{"compound": "MgBe2N2", "space_group": "P-3m1, No. 164", "method": "DFT (PBE)", "net spin moment [μB/atom]": 0.00}
{"compound": "LaRh2P2", "space_group": "P4/nmm, No. 129", "method": "DFT (r2SCAN)", "net spin moment [μB/atom]": 0.00}
{"compound": "Li4NbSe2Cl3", "space_group": "R3m", "method": "vdW-DF-cx", "net spin moment [μB/atom]": 0.00}
{"compound": "Zr2NBr2", "space_group": "R-3m, No. 166", "method": "r²SCAN+rVV10", "net spin moment [μB/atom]": 0.00}
{"compound": "Mo3Te4", "space_group": "R-3", "method": "r²SCAN+D4", "net spin moment [μB/atom]": 0.00}
{"compound": "cobalt mercury selenocyanate (HgCo(SeCN)4)", "space_group": "I-4, No. 82", "method": "DFT (r2SCAN)", "remark": "the magnetic order is undecided", "net spin moment [μB/atom]": 0.21}
{"compound": "RbBaLuF6", "space_group": "P-6, No. 174", "method": "DFT (r2SCAN)", "net spin moment [μB/atom]": 0.00}
{"compound": "Tl2MnCl5", "space_group": "P4/mmm, No. 123", "method": "r²SCAN+U", "net spin moment [μB/atom]": 0.00}